{"formula": "trigonal Zn4S3Se", "sg": "P3m1", "case": "neutral vacancy on the sulfur sublattice (site 2 of 3), 32-atom host supercell", "xc": "DFT (PBEsol)", "mean outward relaxation of the nearest neighbours around the defect [Å]": -0.190, "maximum displacement of a host atom from its unrelaxed position [Å]": 0.654}
{"formula": "orthorhombic KHg2", "sg": "Imma", "xc": "optB88-vdW", "average DOS within approximately ±0.4 eV of the Fermi level [states/eV per atom]": 0.410}
{"formula": "rhombohedral MgAl", "sg": "R-3m", "xc": "DFT (PBE)", "average DOS within approximately ±0.2 eV of the Fermi level [states/eV per atom]": 0.401, "average v_F [10⁵ m/s]": 11.99}
{"formula": "C54-TiSi2(001)", "case": "d_slab = 10.6 Å", "xc": "DFT (PBEsol)", "work function φ [eV]": 3.75, "observed": "TiSi2 (Fddd): work function 3.95 eV"}
{"formula": "BiSb3S3Te3", "case": "neutral vacancy on the sulfur sublattice (next to 1 Bi and 2 Sb) in a sheet, 20-atom host supercell", "xc": "DFT (PBE)", "remark": "doubtful", "CBM depth below vacuum [eV]": 4.07}
{"formula": "orthorhombic Sn2SSe(100)", "sg": "Pmn21", "case": "d_slab = 6.2 Å", "xc": "DFT (r2SCAN)", "remark": "doubtful: it includes the strain energy of another functional's geometry", "γ_surf [J m-2]": 0.41}
{"formula": "trigonal PtCuGaAs", "sg": "P3m1", "xc": "DFT (PBEsol)", "mean atomic volume [Å³/atom]": 16.2}
{"formula": "β-Si3N4(0001)", "sg": "P63/m", "case": "d_slab = 5.8 Å", "xc": "DFT (PBE)", "CBM depth below vacuum [eV]": 3.62, "observed": "Si3N4 (amorphous): electron affinity 2 eV"}